Task: estimate the HISS result for the (010) surface of alpha-osmium tetraphosphide (#14) (slab thickness = 9.3 Å).
Answer: calculated minimum direct energy gap 1.231 eV
Measurements on bulk OsP4 (h, triclinic, P-1) find a band gap of 0.6 eV (powder, 450 to 500 K, thermal gap, twice the resistivity activation energy, resistivity vs temperature).

Q: What does r²SCAN give for the (010) surface of YTaIr2Sb2 (#31) (slab thickness = 9.0 Å)?
A: The valence band maximum below the vacuum level is 3.36 eV.

Q: What does v2-sregTM give for stannite-type Cu2HgSiTe4?
A: The calculated maximum bandgap in the neighbourhood of the Fermi energy is 0.278 eV and the calculated energy gap between occupied and unoccupied states is 0.278 eV.

Q: What does r²SCAN give for Hf3TiN4Se2 (#8)?
A: The effective mass of electrons is 0.51 m_0.

Q: What does HSEsol give for the point defect Cu_Al (site 2 of 2) in Al4Zr2C5 (#12) (on 1 of 12 sublattice sites)?
A: The average DOS within approximately ±0.4 eV of the Fermi level is 0.216 states/eV per atom.

Q: What does optB88-vdW give for the (110) surface of Ca2YAg (P4mm) (10.3 Å film) (remark: doubtful: it includes the strain energy of another functional's geometry)?
A: The surface energy per unit area is 0.70 J/m^2.

Task: estimate the rev-vdW-DF2 result for the (001) surface of BaSiSe3 (C2/m) (5.3 Å film) (remark: doubtful: it includes the strain energy of another functional's geometry).
Answer: surface energy per unit area 0.24 J/m^2

Q: What does HSE06 give for K2CdSiTe4 (I-42m)?
A: The lattice parameter along the a axis is 8.666 Å, the lattice parameter c is 7.243 Å, the crystallographic density Dx is 4.452 g/cm^3, the average nearest-neighbour interatomic distance is 2.843 Å and the shortest interatomic distance d_min is 2.535 Å.

Task: estimate the HSE06 result for the (110) surface of Ti5WCo4 (#123) (slab thickness = 4.3 Å).
Answer: electron work function 4.16 eV

Q: What does r²SCAN+SOC give for Pd14AuBi (P4/mmm)?
A: The average DOS within approximately ±0.4 eV of the Fermi level is 1.290 states/eV per atom.

Task: estimate the rVV10 result for a sheet of WReS4 (Pmmn) (2 layers).
Answer: electron work function 4.51 eV

Q: What does HISS give for the (11-20) surface of RaCa2As2 (P-3m1) (7.3 Å film)?
A: The valence band maximum below the vacuum level is 3.96 eV.

Q: What does r²SCAN give for LaCoAs2 (#129) (remark: doubtful; without LO-TO splitting)?
A: The highest optical phonon frequency at Γ is 262 cm-1.

Task: estimate the HSE06 result for the (11-20) surface of Ca2BiS (#166) (slab thickness = 6.0 Å).
Answer: calculated band gap Eg 0.00 eV

Q: What does HSE06 give for the point defect Sn_In (site 2 of 3) in In5GaSb6 (#1) (on 1 of 15 sublattice sites) (remark: doubtful: it includes the strain energy of another functional's geometry)?
A: The ΔE_sub is 0.72 eV.

Q: What does WC give for MgLa3Al2 (#123) (remark: doubtful: it includes the strain energy of another functional's geometry)?
A: The formation energy per atom is -0.24 eV/atom.

Task: estimate the r²SCAN result for AuSbS2 (#2).
Answer: volume per atom 27.6 Å³/atom

Q: What does PBEsol give for the point defect Bi_Ge in melilite-type Ba2FeGe2O7 (on 1 of 8 sublattice sites)?
A: The total spin moment ms of the cell is 17 μB and the maximum local spin moment is 3.385 μB.

Task: estimate the PBEsol result for the (010) surface of CaScNi2Al4 (#38) (slab thickness = 6.0 Å).
Answer: surface energy per unit area 1.63 J/m^2

Q: What does r²SCAN+rVV10 give for the point defect Pb_Bi in a sheet of NiBi2F8 (on 1 of 6 sublattice sites) (remark: not the ground state)?
A: The valence band maximum below the vacuum level is 7.87 eV.

Task: estimate the PBEsol result for the (100) surface of Ti6RhCu (#139) (slab thickness = 10.6 Å).
Answer: average DOS within approximately ±0.2 eV of the Fermi level 1.277 states/eV per atom

Task: estimate the r²SCAN+rVV10 result for the (100) surface of Y3Sn7 (Cmmm) (8.7 Å film).
Answer: electron work function 3.97 eV

Task: estimate the HSE06 result for P substituting for N (next to 6 Al) in YSc2Al3N6 (P-3m1) (1 in 24).
Answer: calculated maximum bandgap in the neighbourhood of the Fermi energy 0.570 eV and calculated energy gap between occupied and unoccupied states 0.570 eV

Task: estimate the r²SCAN result for the point defect Pb_Al in aluminum (#139) (on 1 of 36 sublattice sites).
Answer: average DOS within approximately ±0.4 eV of the Fermi level 0.362 states/eV per atom

Task: estimate the PBEsol result for the (11-20) surface of CaLaPd2As2 (#164) (slab thickness = 6.4 Å).
Answer: average DOS within approximately ±0.2 eV of the Fermi level 0.818 states/eV per atom

Task: estimate the BEEF-vdW result for IrRhPd (P-3m1).
Answer: average DOS within approximately ±0.2 eV of the Fermi level 1.317 states/eV per atom

Task: estimate the r²SCAN result for the (11-20) surface of SrPtZn (#194) (slab thickness = 6.5 Å).
Answer: surface energy per unit area 0.96 J/m^2

Task: estimate the r²SCAN result for Ag substituting for Ni (site 4 of 4) in RuCo7Ni4 (P3m1) (25% Ag).
Answer: average DOS within approximately ±0.4 eV of the Fermi level 0.848 states/eV per atom, spin polarization around the Fermi energy -52.91 %, total spin moment ms of the cell 15.08 μB and maximum local spin moment 2.070 μB

Task: estimate the r²SCAN result for the (0001) surface of Sr3RhN3 (P63/m) (5.3 Å film).
Answer: electron work function 2.68 eV

Q: What does r²SCAN give for In5AlN4P2 (#156)?
A: The lattice parameter along the a axis is 3.657 Å and the lattice parameter c is 18.29 Å.

Task: estimate the LDA result for AlB2-type MgB2 (P6/mmm).
Answer: average DOS within approximately ±0.2 eV of the Fermi level 0.225 states/eV per atom and mean carrier speed at the Fermi energy 8.793 10⁵ m/s

Task: estimate the r²SCAN+rVV10 result for the point defect Pb_Sn in cadmium stannate (#55) (on 1 of 4 sublattice sites).
Answer: ΔE_sub 2.70 eV